Computed values

[DFT (r2SCAN)] Ti₃V₅C₃ in P4/mmm: bulk modulus = 193 GPa
[DFT (r2SCAN)] Hf₉HgPb₂ in P4/mmm: bulk modulus = 112 GPa
[DFT (r2SCAN)] Nb₈CoSi₃ in P4/mcc: bulk modulus = 201 GPa
[DFT (r2SCAN)] TiCoB₃ in Cmcm: bulk modulus = 280 GPa
[DFT (r2SCAN)] TiTaC₂ in R3̄m: bulk modulus = 298 GPa
[DFT (PBEsol)] Ti2ReCo2Be in P4/mmm: bulk modulus = 212 GPa
[DFT (r2SCAN)] Ta₂N₃F in C2/m: bulk modulus = 164 GPa
[DFT (r2SCAN)] Hf₃In in Pm3̄m: bulk modulus = 110 GPa
[DFT (PBEsol)] ScTi₃V₄W₄B₈C₄ in Amm2: bulk modulus = 289 GPa
[DFT (PBEsol)] CoNi in Pmma: bulk modulus = 238 GPa
[r2SCAN+rVV10] indium monotelluride-II: bulk modulus = 49 GPa [observed: bulk modulus 69.7 GPa (6-coordinate)]
[DFT (r2SCAN)] Hf₆CoGeSb in P6̄: bulk modulus = 136 GPa